DFT results

formula	symmetry	method	C adsorption energy (HSE06) [eV]
Pd₆Se(110) surface	Pnma, orthorhombic	the study of adsorption in HSE06 (starting from r²SCAN's structures)	1.57